DFT results

1. fluorinated α-Al₂O₃(0001) with 5.1 terminal F and 5.1 μ-F per nm², etch step *AlF2 + *O + HF(g) + H2O(g) → *AlF2-F + *O-H + H2O(g) (HF splitting its H-F bond over AlF2 and O, with H2O as the proton's relay), A_cell = 1.37 nm²: HSE06-D3(BJ)//r2SCAN+rVV10 (remark: not checked against measurements; a better way to the gas may need less; other bonds change too; the product isn't quite the equation's) desorption energy of the gaseous product 1.10 eV
2. Si(OH)₃-SiH(SiH₃)₂ + HO₂⁻ reaction in water (Si–Si bond oxidation, silicon cluster model), 3 extra explicit H2O, [etchant] = 1 M, multistep oxidation pathway: ωB97M-V/C-PCM//B3LYP-D4 (remark: this method missed its lab check) Gibbs energy of the reactant complex relative to the separated reactants (25 °C) -23.4 kJ/mol, Gibbs energy of the first transition state relative to the separated reactants (Si-O forms, 25 °C) 10.9 kJ/mol, Gibbs energy of the intermediate relative to the separated reactants (adduct, 25 °C) -11.8 kJ/mol, Gibbs energy of the second transition state relative to the separated reactants (Si-O forms, Si-Si breaks, O-O breaks and H transfer, 25 °C) 5.5 kJ/mol, Gibbs energy of the product complex relative to the separated reactants (25 °C) -543.4 kJ/mol
3. amorphous multicomponent oxide with In, Ga and Zn cations in a mole ratio of 4:1:1, O atom (bonded to 2 In and 2 Ga; 2.57 Å from the defect) at an O vacancy holding one H (charge +1; as H on metal; the missing O was bonded to 3 In; nearest metals In at 2.1 Å, In at 2.3 Å, In at 2.5 Å, In at 3.1 Å and In at 3.2 Å): LAK on r2SCAN geometries (remark: such values missed their lab check; a learned potential made the glass) quadrupole coupling C_Q of ¹⁷O -3.11 MHz
4. TiAl3 (I4/mmm), D022 structure, in shear on (001) along [010], other stresses relaxed: r2SCAN stiffness of the softest long-wavelength acoustic wave (at 21% shear strain) 9.7 GPa
5. zinc-blende GaP (F-43m), S on P's site next to Zn on Ga's site, charge 0, atom: S with 3 Ga at 2.40 to 2.41 Å and 1 Zn at 2.49 Å, part of the defect: r2SCAN ΔSCF (remark: such values missed their lab check, which had only other elements; one k-point can split like atoms by about 0.3 eV) core-level S 2p binding-energy shift (relative to S on P's site at charge +1) -0.49 eV, initial-state part of the S 2p shift (relative to S on P's site at charge +1) -0.55 eV, final-state (screening) part of the S 2p shift (relative to S on P's site at charge +1) 0.06 eV
6. Sb at an Ti site in a-Ti₄₂Si₈N₅₀, averaged over sites: r2SCAN (remark: not checked against measurements; a learned potential made the glass; some hops differ from the host atom's; other atoms move most in some hops; sites were chosen for an easy hop of the host's atom) activation energy of the vacancy hop relative to Ti's own (barrier difference less binding) -0.58 eV
7. S-substituted monoclinic HfO₂(-111) (5.3 S/nm² on O sites, starting from the bare surface), recoil ejection of HfS from the surface, one trajectory at a recoil energy of 19.02 eV, collective outward-normal kick to HfS including bridging ligands, 3 Hf-O, 2 Hf-S and 1 S-Hf surface bonds, Hf 1.44 Å below the highest atom, 1.31 nm² cell, 0 K, departing species defined as the kicked atoms and any ligands hanging on them, excluding any that split off: r2SCAN molecular dynamics (remark: may be off, as the trajectory didn't conserve energy well) rise of the departing fragment (at 13.92 fs) 0.57 Å, rise of the departing fragment (at 25.35 fs) 1.01 Å, rise of the departing fragment (at 39.99 fs) 1.53 Å, rise of the departing fragment (at 56.08 fs) 2.05 Å, rise of the departing fragment (at 72.29 fs) 2.54 Å, rise of the departing fragment (at 90.06 fs) 3.03 Å
8. reaction Ti(C₆H₆)₂(g) + 2 SiHCl₃(g) → TiSi(s) + 2 C₆H₆(g) + SiCl₄(g) + 2 HCl(g): optB88-vdW//rev-vdW-DF2 (remark: this method missed its lab check, putting depositions too far uphill) electronic reaction energy 0.19 eV, reaction free energy with each gas at 1 bar (200 °C) -0.97 eV, reaction free energy with each gas at 1 bar (300 °C) -1.21 eV, reaction free energy with each gas at 1 bar (400 °C) -1.44 eV
9. the reaction Cu(hfac)(cod)* → Cu(hfac)* + cod* on Al-terminated θ-CuAl2(001) precovered with 1.6 CH3CH(CH2)CH3 per nm², 1.83 nm² cell, cod: 1,5-cyclooctadiene, hfac: hexafluoroacetylacetonate: harmonic transition-state theory on r2SCAN+rVV10//rev-vdW-DF2 (remark: the same calculation in rev-vdW-DF2 missed its lab check on clean surfaces' barriers; the surface itself rearranges; an adsorbed state may be short-lived; it may split as it lands; the layer has a lower arrangement that the search missed; the saddle has no imaginary mode on a rigid slab; the layer rearranges into a lower form than its reference; may be too fast, as any rise to the separated fragments isn't counted; further bonds break past the saddle) log10 of the forward rate constant in s⁻¹ (200 °C) -1.6, log10 of the forward rate constant in s⁻¹ (300 °C) 1.0, log10 of the forward rate constant in s⁻¹ (400 °C) 2.9
10. the gas-phase protolysis Ni(CH2CHCH2)Cp + HBr → Ni(CH2CHCH2)Br + CpH: PW6B95-D3(BJ)//ωB97X-D3(BJ) (remark: the same calculation in ωB97M-V missed its lab check on transition metals' reaction enthalpies) reaction enthalpy at 298 K 32.2 kJ/mol
11. reaction Ta((CH3)3CN)(N(CH3)2)2(NH2)* → Ta((CH3)3CN)(HN(CH3)2)(N(CH3)2)(NH)* on N-terminated ε-TaN(10-11): optB88-vdW//rev-vdW-DF2 (remark: the same calculation in rev-vdW-DF2 missed its lab check; the barrier may be far too high, as the path may not begin at the reactant's lowest pose) activation barrier from the adsorbed reactant 1.37 eV
12. isolated Cu adatom on Cu-doped Al(111) (25% substitution in the first layer): RPBE (remark: the same calculation in r2SCAN+rVV10 missed its lab check on metal adatoms; the adatom is partly embedded, or the surface buckles under it; the added element's arrangement is assumed) adsorption energy from the free atom (negative if bound) -2.778 eV
13. gas-phase dissociation AsH(NEt2)2 → As(NEt2)2 + H: ωB97M-V//ωB97X-D3(BJ) (remark: not checked against measurements) bond dissociation energy at 0 K 2.82 eV
14. boundary diffusion of Al in hcp Ru along the (11-23)[1-100] symmetric tilt boundary: PBEsol (remark: the same calculation in r2SCAN missed its lab check) activation energy including any defect formation (along [1-100]) 2.30 eV, activation energy including any defect formation (along [11-2-2]) 2.90 eV, activation energy in the easiest direction minus the bulk's -2.74 eV, activation energy in the easiest direction minus the bulk's, plus the segregation energy -3.58 eV
15. the reaction CH3NC(CH3)N* → CH3CNCH3* + N* on Ni/Si-terminated NiSi(010) (axes b < a < c): harmonic transition-state theory on rev-vdW-DF2 (remark: this method missed its lab check on barriers) log10 of the forward rate constant in s⁻¹ (200 °C) 2.4, log10 of the forward rate constant in s⁻¹ (300 °C) 4.2, log10 of the forward rate constant in s⁻¹ (400 °C) 5.4, log10 of the backward rate constant in s⁻¹ (300 °C, per site at unit coverages) -0.2
16. zinc cluster (n = 3) on a bare TaC(100) substrate, lowest-energy isomer identified, without surface reaction: r2SCAN+rVV10 (remark: this method missed its lab check) binding energy per atom against isolated adatoms (positive if bound) 0.49 eV, energy to detach one atom as an isolated adatom 0.81 eV, energy per atom relative to the bulk metal 0.50 eV, binding energy per atom against free atoms (positive if bound) 1.19 eV
17. nitrided SiO2 on 4H-SiC(11-20), added C atom (bonded to 4 C at 1.65 to 1.67 Å; 6.8 Å into the 4H-SiC from the interface) at C on Si's site (charge 0; 6.8 Å into the 4H-SiC from the interface) in a stack: PBEsol ΔSCF on HSE06 geometries (remark: atoms' shifts narrowly missed their lab check; one small model of the interface) core-level C 1s binding-energy shift (relative to the mean line inside the 4H-SiC without the defect) 3.21 eV, initial-state part of the C 1s shift (relative to the mean line inside the 4H-SiC without the defect) 3.26 eV, final-state (screening) part of the C 1s shift (relative to the mean line inside the 4H-SiC without the defect) -0.05 eV
18. SiHCl₃ on 4H-SiC(0001) terminated by one H atom per surface Si atom, intact molecule, surface coverage 1.02 nm^-2: r2SCAN+rVV10 (remark: not checked against measurements) adsorption energy (negative if bound) -0.27 eV
19. bare W(110), one impact of a neutral 75 eV Ar atom, incident along the normal, aimed at a point 0.1 Å from the highest W atom, on a line that passes 0.10 Å from W at the top and 1.48 Å from W 2.1 Å below the top, slab at 0 K, at the moment of the greatest force on the projectile: PBEsol on r2SCAN geometries (remark: not checked against measurements; one trajectory, not a mean) potential energy (relative to the slab at rest and the projectile far away) 61.63 eV
20. ordered Mg₀.₅Zn₀.₅O (No. 26), Co replacing Mg, alloy with ordered site occupancies: r2SCAN with HSE06 band edges (remark: such peaks were too low in GaN; this method missed its lab check on levels) emission peak if radiative (hole capture at charge 0) 1.22 eV
21. amorphous In-Zn oxide (In:Zn = 1:5), Zn atom (neighbours O at 1.92, 1.94 and 2.14 Å; H at 1.62 Å; nearest metal Zn at 2.66 Å; 1.62 Å from the defect) at interstitial H (charge -1; as H on metal; nearest metals Zn at 1.6 Å, Zn at 1.9 Å, Zn at 2.1 Å, Zn at 3.0 Å and Zn at 3.1 Å): LAK on r2SCAN geometries (remark: such values missed their lab check; a learned potential made the glass; usually not the lowest form at this charge) quadrupole coupling C_Q of ⁶⁷Zn 27.1 MHz, field-gradient asymmetry η 0.30
22. InP, Si replacing In neighboring a vacant In site, net charge -2 e: r2SCAN Bader charge of P (one atom 1.1 Å from the defect's centre) -0.92 e, Bader charge of P (mean over 2 atoms 3.0 Å from the defect's centre) -0.65 e, Bader charge of P (mean over 2 atoms 3.1 Å from the defect's centre) -1.02 e, Bader charge of In (mean over 2 atoms 3.4 Å from the defect's centre) 0.81 e, Bader charge of In (mean over 2 atoms 3.5 Å from the defect's centre) 0.79 e, Bader charge of P (one atom 4.1 Å from the defect's centre) -0.67 e
23. shorted capacitor of wurtzite Al0.67Sc0.33N (0001) on Mo(110) and under Ti-ended TiN(111), 8 cation planes thick, ordered alloy with zigzag chains of the rarer cation, bcc Mo and rock-salt TiN strained to fit the film, abrupt single-domain model: r2SCAN+rVV10 (remark: not checked against measurements; the top electrode is strained by up to 5.6%; such voltages were far off in lab checks, mostly with the wrong sign) built-in voltage (top electron barrier minus bottom, at zero displacement field) -0.05 V
24. beta-Si3N4 (P63/m), C on Si's site next to Mg on Si's site, in its lowest form at each charge: HSE06 (remark: not checked against measurements) change in formation energy at a hydrostatic volume change of -1.5% (charge 0) 41 meV, change in formation energy at a hydrostatic volume change of +1.5% (charge 0) -58 meV, change in formation energy at -2% biaxial strain in the (001) plane (charge 0) 339 meV, change in formation energy at +2% biaxial strain in the (001) plane (charge 0) -577 meV, change in formation energy at -1% strain under uniaxial stress along [100] in the most favourable orientation (charge 0) -78 meV, change in formation energy at +1% strain under uniaxial stress along [100] in the most favourable orientation (charge 0) -205 meV